{"compound": "clean W(110) surface", "system": "MoO2Cl2 adsorbed on a full inhibitor layer of butanethiol (bound by BuSH → C4H9S* + ½ H2; 6.1 per nm²), less one molecule per cell,, surface cell area 1.48 nm²", "method": "optB88-vdW//r²SCAN+rVV10", "remark": "not checked against measurements; it binds more strongly between the inhibitors; the adsorbed precursor is ionized, so this holds only at about one per cell; the reference layer relaxed to a lower form", "molecular adsorption energy, E(surface + molecule) − E(surface) − E(molecule) [eV]": -1.07}
{"compound": "F-terminated amorphous Al2O3 (7.2 F nm⁻²)", "system": "bis(ethylcyclopentadienyl)ruthenium adsorbed, surface cell area 1.11 nm²", "method": "rev-vdW-DF2//r²SCAN+rVV10", "remark": "not checked against measurements; one patch of a glass that a learned potential made; the slab has a lower form", "molecular adsorption energy, E(surface + molecule) − E(surface) − E(molecule) [eV]": -1.14}
{"compound": "hydrogen-terminated 4H-SiC(0001) surface with one H bonded to each topmost Si", "system": "tricarbonyl(trimethylenemethane)ruthenium adsorbed, surface cell area 0.98 nm²", "method": "ωB97M-V//r²SCAN+rVV10", "remark": "not checked against measurements; on the hexagonally stacked one of this polytype's two terraces", "molecular adsorption energy, E(surface + molecule) − E(surface) − E(molecule) [eV]": -0.42}
{"compound": "clean Cu(111) surface", "system": "bis(cyclopentadienyl)dimethylhafnium adsorbed on a full inhibitor layer of butanethiol (bound by BuSH → C4H9S* + ½ H2; 6.1 per nm²), less one molecule per cell,, surface cell area 1.48 nm²", "method": "r²SCAN+rVV10", "remark": "not checked against measurements", "molecular adsorption energy, E(surface + molecule) − E(surface) − E(molecule) [eV]": -0.63}
{"compound": "amorphous HfO2 with 6.7 OH per nm²", "system": "(cyclopentadienyl)tris(dimethylamido)hafnium adsorbed on a full inhibitor layer of benzotriazole (bound by benzotriazole + OH* → C6H4N3* + H2O; 4.2 per nm²), less one molecule per cell,, 1.19 nm² cell", "method": "r²SCAN+rVV10", "remark": "not checked against measurements; one patch of a glass that a learned potential made", "molecular adsorption energy, E(surface + molecule) − E(surface) − E(molecule) [eV]": -0.82}
{"compound": "Si0.5Ge0.5(100)-(2×1) with the dangling bond of each dimer atom saturated by one H", "system": "B2H6 adsorbed, surface cell area 1.22 nm²", "method": "HSE06-D3(BJ)//r²SCAN+rVV10", "remark": "not checked against measurements; one random arrangement of the alloy", "molecular adsorption energy, E(surface + molecule) − E(surface) − E(molecule) [eV]": -0.27}
{"compound": "bare TiN(100)", "system": "tricarbonyl(trimethylenemethane)ruthenium adsorbed on a full inhibitor layer of 1-octanethiol (bound by OctSH → C8H17S* + ½ H2; 5.6 per nm²), 1.78 nm² cell", "method": "rev-vdW-DF2//r²SCAN+rVV10", "remark": "not checked against measurements", "molecular adsorption energy, E(surface + molecule) − E(surface) − E(molecule) [eV]": -0.25}
{"compound": "H-passivated Si(110) with a single H bonded to every outermost Si atom", "system": "bis(cyclopentadienyl)ruthenium adsorbed, surface cell area 1.25 nm²", "method": "rev-vdW-DF2//r²SCAN+rVV10", "remark": "not checked against measurements", "molecular adsorption energy, E(surface + molecule) − E(surface) − E(molecule) [eV]": -0.41}
{"compound": "bare Ru(0001)", "system": "bis(cyclopentadienyl)dimethylhafnium adsorbed on a full inhibitor layer of acetylacetone (enol) (bound by Hacac → C5H7O2* + ½ H2; 2.5 per nm²), 1.57 nm² cell", "method": "r²SCAN+rVV10", "remark": "not checked against measurements", "molecular adsorption energy, E(surface + molecule) − E(surface) − E(molecule) [eV]": -0.94}
{"compound": "CoSi2(111) terminating in a Si-Co-Si sandwich layer, without adsorbates", "system": "tetrakis(dimethylamido)hafnium adsorbed on a full inhibitor layer of butanethiol (bound by BuSH → C4H9S* + H*; 3.6 per nm²), surface cell area 1.10 nm²", "method": "rev-vdW-DF2//r²SCAN+rVV10", "remark": "not checked against measurements", "molecular adsorption energy, E(surface + molecule) − E(surface) − E(molecule) [eV]": -0.73}
{"compound": "(101) surface of α-cristobalite SiO2 at a coverage of 4.9 NH2 nm⁻²", "system": "Mo(CO)6 adsorbed, surface cell area 1.63 nm²", "method": "rev-vdW-DF2//r²SCAN+rVV10", "remark": "not checked against measurements; the slab has a lower form; the surface is metastable, as it has a lower form", "molecular adsorption energy, E(surface + molecule) − E(surface) − E(molecule) [eV]": -0.38}
{"compound": "pristine cubic TaN(100), distorted", "system": "acetylacetone (enol) adsorbed, surface cell area 1.54 nm²", "method": "rev-vdW-DF2//r²SCAN+rVV10", "remark": "not checked against measurements; a structure isn't fully relaxed; its electronic state is in doubt; the ideal slab's distortion is peculiar to this cell", "molecular adsorption energy, E(surface + molecule) − E(surface) − E(molecule) [eV]": -3.02}
{"compound": "amorphous MoO3 with 4.1 OH per nm² (a model of molybdenum's native oxide), carrying the product of O-H* + MoO2(acac)2 → O-MoO2(acac)* + Hacac", "system": "H2 adsorbed, surface cell area 1.46 nm²", "method": "HSE06-D3(BJ)//r²SCAN+rVV10", "remark": "not checked against measurements; one patch of a glass that a learned potential made; the precursor's own reaction is doubtful", "molecular adsorption energy, E(surface + molecule) − E(surface) − E(molecule) [eV]": -0.11}
{"compound": "amorphous WO3 with 4.1 OH per nm² (a model of tungsten's native oxide)", "system": "(2,4-dimethylpentadienyl)(ethylcyclopentadienyl)ruthenium adsorbed, 1.46 nm² cell", "method": "r²SCAN+rVV10", "remark": "not checked against measurements; one patch of a glass that a learned potential made", "molecular adsorption energy, E(surface + molecule) − E(surface) − E(molecule) [eV]": -1.10}
{"compound": "amorphous Ta2O5 with 4.7 OH per nm², carrying the product of O-H* + RuCp2 → O-Ru(C5H5)* + CpH", "system": "H2 adsorbed, 1.27 nm² cell", "method": "rev-vdW-DF2//r²SCAN+rVV10", "remark": "not checked against measurements; a bond of the adsorbed molecule is much longer than in the gas; one patch of a glass that a learned potential made; the reference surface relaxed to a lower form; the slab has a lower form", "molecular adsorption energy, E(surface + molecule) − E(surface) − E(molecule) [eV]": -0.37}
{"compound": "clean Mo(110) surface", "system": "triisobutylaluminium adsorbed on a full inhibitor layer of (dimethylamino)trimethylsilane (bound by SiMe3(NMe2) → SiC5H14N* + ½ H2; 2.0 per nm²), surface cell area 1.54 nm²", "method": "optB88-vdW//r²SCAN+rVV10", "remark": "not checked against measurements", "molecular adsorption energy, E(surface + molecule) − E(surface) − E(molecule) [eV]": -1.18}
{"compound": "hydroxylated rutile SnO2(110) with terminal and bridging OH at 4.7 and 4.7 per nm² respectively", "system": "RuO4 adsorbed, surface cell area 1.29 nm²", "method": "r²SCAN+rVV10", "remark": "not checked against measurements; sensitive to the slab's thickness", "molecular adsorption energy, E(surface + molecule) − E(surface) − E(molecule) [eV]": -0.49}
{"compound": "hexagonal-phase La2O3(0001) hydroxylated to 10.0 OH groups/nm²", "system": "HfCl4 adsorbed on a full inhibitor layer of butanethiol (bound by BuSH + OH* → C4H9S* + H2O; 5.8 per nm²), less one molecule per cell,, surface cell area 1.20 nm²", "method": "ωB97M-V//r²SCAN+rVV10", "remark": "not checked against measurements; the slab has a lower form; the surface has many forms, and lower ones may exist", "molecular adsorption energy, E(surface + molecule) − E(surface) − E(molecule) [eV]": -0.65}
{"compound": "hydroxylated wurtzite ZnO(0001), with 5.6 bridging OH per nm²", "system": "HfCl4 adsorbed on a full inhibitor layer of butanethiol (bound by BuSH + OH* → C4H9S* + H2O; 5.5 per nm²), less one molecule per cell,, 1.44 nm² cell", "method": "r²SCAN+rVV10", "remark": "not checked against measurements; includes a rearrangement of the surface; the polar slab has an unscreened field", "molecular adsorption energy, E(surface + molecule) − E(surface) − E(molecule) [eV]": -0.86}
{"compound": "clean Rh(111) surface", "system": "MoOCl4 adsorbed, surface cell area 0.99 nm²", "method": "r²SCAN+rVV10", "remark": "a lower, reacted state exists; r2SCAN+rVV10's magnetism here may be an artefact", "molecular adsorption energy, E(surface + molecule) − E(surface) − E(molecule) [eV]": -4.07}
{"compound": "amorphous Si3N4 with 4.3 NH2 and 4.3 NH per nm², carrying the product of N-H* + MoO2(acac)2 → N-MoO2(acac)* + Hacac", "system": "H2 adsorbed, surface cell area 2.33 nm²", "method": "optB88-vdW//r²SCAN+rVV10", "remark": "not checked against measurements; one patch of a glass that a learned potential made; the precursor's own reaction is doubtful; the reference surface relaxed to a lower form; the slab has a lower form", "molecular adsorption energy, E(surface + molecule) − E(surface) − E(molecule) [eV]": -0.08}
{"compound": "bare NiAl(110)", "system": "MoO2Cl2 adsorbed on a full inhibitor layer of butanethiol (bound by BuSH → C4H9S* + ½ H2; 6.5 per nm²), less one molecule per cell,, 0.92 nm² cell", "method": "optB88-vdW//r²SCAN+rVV10", "remark": "not checked against measurements; it binds more strongly between the inhibitors; the adsorbed precursor is ionized, so this holds only at about one per cell; the reference layer relaxed to a lower form", "molecular adsorption energy, E(surface + molecule) − E(surface) − E(molecule) [eV]": -0.98}